crystal & space group & system & functional & remark & result \\
\hline
phenacite-type germanium nitride & - & Bi-on-Ge substitution, 1 in 12 & r2SCAN & doubtful & net spin moment of the cell 0.499 μB; largest spin moment on one atom 0.097 μB \\
zirconium nitride chloride (ZrNCl) & - & Se-on-Cl substitution in a sheet, 1 in 8 & PBEsol & - & net spin moment of the cell 1 μB; largest spin moment on one atom 0.299 μB \\
cuprous chromite (CuCrO$_2$) & C2/m, #12 & neutral Cr-on-Cu antisite, 32-atom cell & LAK & - & net spin moment of the cell 4.999 μB; largest spin moment on one atom 3.964 μB \\
K$_2$Sb$_2$Al$_2$O$_7$ & P$\bar{3}$m1, #164 & Si-on-Sb substitution, 1 in 4 & r²SCAN+rVV10 & - & net spin moment of the cell 1 μB; largest spin moment on one atom 0.085 μB \\
Ba$_2$ZrSnO$_6$ & Fm$\bar{3}$m, #225 & neutral vacant Zr site, 40-atom cell & PBE & doubtful: the moment doesn't fit the electron count, so bands are partly filled on this k-mesh & net spin moment of the cell 3.392 μB; largest spin moment on one atom 0.222 μB \\
Si3Ge3N8 & Pm & Sb substituting for Ge (site 1 of 3), 1 in 6 & PBE+D3 & doubtful & net spin moment of the cell 0.930 μB \\
AlGaP$_2$ & P$\bar{4}$m2, #115 & neutral vacant Ga site, 32-atom cell & PBEsol & doubtful: the moment doesn't fit the electron count, so bands are partly filled on this k-mesh & net spin moment of the cell 1.889 μB; largest spin moment on one atom 0.161 μB \\
GeCr$_2$SiTe$_6$ & R3, #146 & Sn-on-Cr substitution (site 1 of 2), 1 in 6 & LDA & doubtful: the moment doesn't fit the electron count, so bands are partly filled on this k-mesh & net spin moment of the cell 14.21 μB; largest spin moment on one atom 2.837 μB \\
GeHfO$_4$ & P6$_3$mc, #186 & As-on-O substitution (site 1 of 2), 1 in 24 & LDA & - & net spin moment of the cell 1 μB; largest spin moment on one atom 0.831 μB \\
MgCdTe$_2$ & P$\bar{4}$m2, #115 & In-on-Cd substitution, 12.5% In & PBEsol & - & net spin moment of the cell 0.921 μB; largest spin moment on one atom 0.193 μB \\
WMo$_2$S$_4$Se$_2$ & P3m1, #156 & neutral vacant Mo site (next to 6 S), 36-atom cell & rev-vdW-DF2 & doubtful: the moment doesn't fit the electron count, so bands are partly filled on this k-mesh & net spin moment of the cell 1.742 μB; largest spin moment on one atom 0.248 μB \\
CaMg4O5 & R-3m & neutral Ca vacancy, 40-atom cell & PBEsol & - & net spin moment of the cell 1.965 μB; largest spin moment on one atom 0.199 μB \\